| crystal | symmetry | system | functional | V/N [Å^3/atom] |
|---|---|---|---|---|
| La2CuAuZn4Ge2 | Amm2 | - | r²SCAN | 19 |
| InSnAu4 | Cmmm, orthorhombic | - | r2SCAN+SOC | 20 |
| SnCdCu2S2Se2 | C2, monoclinic | (001) plane strained biaxially by +1.5% | PET-OMAD-S (machine-learned potential) | 23 |
| ScNiCu | Imma | - | PET-OMat-S (machine-learned potential) | 14 |
| B3 beryllium telluride | - | ε_[110] = -2.25%, uniaxial | GFN1-xTB (tight binding) | 21 |
| Sr4Po3S | Pm-3m, cubic | - | PBEsol+SOC | 36 |
| BiSbTe3 | P2/m, monoclinic | pressure: 0.5 GPa | rVV10 | 35 |
| Mg4STeSe2 | Amm2 | - | HSE06 | 27 |